First-principles data

When Al3 Ce1 Pt2 in P6/mmm (fixed CeNi<sub>2</sub>Al<sub>3</sub> cell) is calculated with LDA+SOC, the theoretical band gap is 0.00 eV. When CaC2-type YC<sub>2</sub> ([100]–[001] shear strain: +1.8%) is calculated with r2SCAN+D3(BJ)+SOC, the density of states within about 0.2 eV of the Fermi level is 0.240 states/eV per atom, the mean Fermi velocity is 9.681 10⁵ m/s, the energy relative to the unstrained cell is 0.168 meV/atom and the shear stress is 0.216 GPa. When In2 Rh1 in Fm-3m is calculated with PET-OMat-S (machine-learned potential), the formation energy is -0.29 eV per atom. We ran HSE06 on CaAgBi in P4/nmm and found that its density of states within about 0.2 eV of the Fermi level is 0.029 states/eV per atom. We ran SevenNet-0 (machine-learned potential) on AgGaSO in P1 (P1 order with 60% unlike pairs) (remark: doubtful: a label or description may not fit the structure that was computed) and found that its energy relative to the I212121 order is -1.033 meV/atom. When lonsdaleite Si ([0001]–[1-100] shear strain: +1.5%) is calculated with HSE06 (remark: doubtful), the mean electron effective mass is 0.27 electron masses. As measured, unstrained Si (phase not stated) has an electron mass of 0.19 m_e (lowest value of the anisotropic mass). When BaLaFeSnO6 in Pc (spins ferromagnetic) is calculated with AM05+U, the net magnetic moment is 0.50 μB per atom. When Ir1 Sb1 in F-43m is calculated with PET-MAD-S 1.6 (machine-learned potential), the shear modulus (Hill average) is 9.38 GPa, the Young's modulus (Hill average) is 27.38 GPa, the energy relative to the P63/mmc structure is 428.3 meV/atom, the Poisson's ratio (Hill average) is 0.459, the longitudinal speed of sound in a polycrystal is 3.492 km/s and the transverse speed of sound in a polycrystal is 0.961 km/s. We ran r2SCAN+rVV10+SOC on C5 Ru1 Se5 in C2/c (under an applied pressure of 8 GPa) and found that its theoretical smallest direct gap is 0.763 eV. When HfMo5 in Cmmm is calculated with HSE06, the theoretical band gap is 0.00 eV. We ran PBEsol on Se4 Sn1 Zn2 in I-4 and found that its mean electron effective mass is 0.10 electron masses. We ran HSE06+D3(BJ) on C<sub>5</sub>H<sub>5</sub>NO<sub>3</sub>S in P2<sub>1</sub>/c (under an applied pressure of 6 GPa) (remark: doubtful) and found that its hole mass (harmonic mean over directions) is 2.279 m_e. When ordered Mg<sub>0.25</sub>Zn<sub>0.75</sub>Pd in P4/mmm is calculated with r2SCAN, the bulk modulus is 144 GPa. When Bi1 O3 Sc1 in C2/m is calculated with N12, the hole mass (harmonic mean over directions) is 2.086 m_e. We ran r2SCAN on Ba2 Co1 La1 O6 in Fm-3m (biaxially strained by +1% in the (001) plane) and found that its theoretical band gap is 0.00 eV. When Bi1 Fe1 Nb1 O6 Sr1 in R3 is calculated with B1WC, the net magnetic moment is 0.40 μB per atom. When H6 Mg1 Sr2 in P-3m1 (uniaxial strain ε = +2% along [11-20]) is calculated with vdW-DF-cx (remark: doubtful), the mean electron effective mass is 0.41 electron masses. When Ir1 Mn1 Mo1 Ta1 in F-43m is calculated with MS-B86bl (remark: doubtful), the formation energy is -0.28 eV per atom. When SnPb6Si in Amm2 is calculated with r2SCAN, the formation energy is 0.19 eV per atom. When N1 O1 P1 in I2<sub>1</sub>2<sub>1</sub>2<sub>1</sub> is calculated with DD-r2SCANH, the theoretical band gap is 8.59 eV. We ran r2SCAN on Cu1 In1 Sn6 in R-3 (remark: doubtful: it relaxed to a cell whose proportions differ from the given one's by over 8%) and found that its formation energy is 0.16 eV per atom. We ran LDA on Au7 Ru1 in Fm-3m (fixed RuIr<sub>7</sub> cell) and found that its theoretical band gap is 0.00 eV. When C<sub>30</sub>H<sub>15</sub>IN<sub>9</sub> in P1 (under an applied pressure of 1 GPa) is calculated with HSE06+D3(BJ) (remark: doubtful: a missing or small moment may come from starting with too little spin, or none), the theoretical band gap is 0.00 eV. When C<sub>6</sub>H<sub>8</sub>B<sub>2</sub>O<sub>4</sub> in P-1 (biaxially strained by -1.2% in the (010) plane) is calculated with mTASK (remark: doubtful), the mean electron effective mass is 2.16 electron masses.